Computed values

aqueous cleavage of the Ga-O bond of Ga(OH)2(H2O)-OSn(OH)3 (a cluster model of an oxide of In, Ga, Zn or Sn, such as IGZO or ITO) by oxalic acid, 3 additional explicit water molecules, 1 M etchant, pathway in which the metal first binds the incoming group by LC-ωPBE-D3(BJ)/SMD//B3LYP-D4 (remark: this method missed its lab check; includes the metal's uptake of water; the metal may hold too few waters; forms with a further bridge, which can be much lower, were left out) => Gibbs energy of the product complex relative to the separated reactants (25 °C) -116.4 kJ/mol
In-Ga-Zn oxide (amorphous, 3:2:1 metal atomic ratio), In atom (bonded to 5 O and 1 H; to 5 O without the defect; 2.02 Å from the defect) at an O vacancy with one H 2.4 Å away (charge -1; as H on metal; the missing O was bonded to 1 In, 1 Ga and 2 Zn; the metals nearest to the vacant site are In at 1.7 Å, In at 1.9 Å, Ga at 2.5 Å, In at 2.5 Å and In at 3.4 Å) by r2SCAN meta-GGA (remark: not checked against measurements; a learned potential made the glass; it may ionize in a larger cell; metals trap two of the electrons, and in HSE06 such forms are almost never as stable as charge +1; without the cell's charged background, about 0.2 eV higher per unit of positive charge; with the core hole its sign may differ) => initial-state In 1s binding-energy shift (relative to its element's mean in the defect-free film) 0.17 eV, initial-state In 1s binding-energy shift (relative to the same atom without the defect) -0.10 eV
4H-SiC, boron on the carbon site neighboring aluminum on the silicon site (B_C–Al_Si), lowest formation energy configuration for each q by DD-r2SCAN (remark: not checked against measurements) => relaxation volume (charge +4, Fermi level at the valence band top) 0.5 Å³, relaxation volume (charge +4, Fermi level at the conduction band bottom) 2.5 Å³, slope of the formation energy with tensile biaxial strain in the (001) plane (charge +4, Fermi level at the valence band top) -147 meV/%, slope of the formation energy with tensile strain under uniaxial stress along [100] (charge +4, Fermi level at the valence band top) -58 meV/%
the aqueous cleavage of the Si-O bond of Si(CH2Cl)(CH3)2-OSiH3 (a cluster model of a silylated oxide or low-k film) by water, 3 further explicit waters, in pure water, associative path by ωB97M-V/C-PCM//B3LYP-D4 (remark: this method missed its lab check) => Gibbs energy of the reactant complex relative to the separated reactants (25 °C) 27.8 kJ/mol, Gibbs energy of the first transition state relative to the separated reactants (Si-O forms, 25 °C) 128.8 kJ/mol, Gibbs energy of the first intermediate relative to the separated reactants (adduct, 25 °C) 127.0 kJ/mol, Gibbs energy of the second intermediate relative to the separated reactants (adduct, 25 °C) 141.1 kJ/mol, Gibbs energy of the third transition state relative to the separated reactants (Si-O breaks and 2 H transfers, 25 °C) 142.0 kJ/mol, Gibbs energy of the product complex relative to the separated reactants (25 °C) 33.4 kJ/mol
gaseous triplet RhH(CH3)Cl3 by ωB97X-D3(BJ) (remark: a species has a lower, rearranged form; a species is a high-lying triplet, not what would really form) => dipole moment 2.41 D
atomic O adsorbed on Mo(110) precovered with 1.1 PhMe per nm², surface cell area 1.75 nm² by RPBE//rev-vdW-DF2 (remark: the same calculation in rev-vdW-DF2 missed its lab check on clean surfaces; the clean surface's cell may differ in width) => change in adsorption energy from the clean surface (positive if weaker) 0.05 eV
OH-terminated amorphous InGaZnO4 (6.9 OH nm⁻²), band of the Si-H stretch of SiH2 bonded to N and O (the higher in wavenumber of 2 such; one mode per cell) at the reacting site before the step O-H* + O-SiH2(NEt2)* → (O)2SiH2* + HNEt2 (earlier: SiH2(NEt2)2 binds at O-H and loses NEt2 as HNEt2), cell area 1.2 nm² by rev-vdW-DF2 (remark: such values missed their lab check in r2SCAN+rVV10; one small patch, and a learned potential made the glass) => harmonic wavenumber 2131 cm-1
gas-phase dissociative ionization e⁻ + TiPh(OMe)3 → Ti(OMe)3 + Ph⁺ + 2 e⁻ by B2GP-PLYP-D3(BJ)//ωB97X-D3(BJ) (remark: not checked against measurements) => thermochemical threshold energy at 0 K 11.22 eV
monoclinic HfO2, silicon on the hafnium site neighboring niobium on the hafnium site (Si_Hf–Nb_Hf), M_tot = 2 μ_B at q = -1, M_tot = 1 μ_B at q = -2, metastable state at q = -1 by r2SCAN meta-GGA (remark: may be a broken-symmetry spin state; this method missed its lab check) => transition level above valence band (-1/-2) 3.72 eV, transition level below conduction band (-1/-2) 0.87 eV
Ru2Al3 in I4/mmm, No. 139, anti-site disordering, S = 0.50, where S = 1 is full order and S = 0 a random alloy, magnetic moments started ferromagnetic by LDA on PBEsol geometries (remark: a cell changed shape, which a film might not allow; relaxed without spin) => mean size of an atom's magnetic moment 0.00 μB, largest size of an atom's magnetic moment 0.00 μB
In-Ga-Zn oxide (amorphous, 2:1:2 metal atomic ratio), O atom (bonded to 2 In and 2 Zn; to 2 In, 1 Ga and 1 Zn without the defect; 3.93 Å from the defect) at an O vacancy with one H 2.1 Å away (charge -1; as H on metal; the missing O was bonded to 3 In and 1 Zn; the metals nearest to the vacant site are Zn at 1.7 Å, In at 1.7 Å, In at 2.1 Å, In at 2.6 Å and Zn at 3.6 Å) by r2SCAN meta-GGA (remark: not checked against measurements; a learned potential made the glass; it may ionize in a larger cell; metals trap two of the electrons, and in HSE06 such forms are almost never as stable as charge +1; without the cell's charged background, about 0.2 eV higher per unit of positive charge; with the core hole its sign may differ) => initial-state O 1s binding-energy shift (relative to its element's mean in the defect-free film) -0.60 eV, initial-state O 1s binding-energy shift (relative to the same atom without the defect) -0.36 eV
a-SiO2 terminated by OSi(CH3)3 (2.1 nm⁻²) and OH (2.1 nm⁻²), C atom (in C7H6O; bonded to 3 C) of reacted benzaldehyde (turned into C8H9O (with CH3 from the slab, on Si)), surface concentration Γ = 0.69 nm⁻² by r2SCAN ΔSCF on r2SCAN+rVV10 geometries (remark: its lab check passed, but had no case like this; one small patch, and a learned potential made the glass; the surface is metastable, as it has a lower form; other products may be lower) => core-level C 1s binding energy (from the vacuum level of the adsorbate-free surface, calibrated to one measured line) 289.39 eV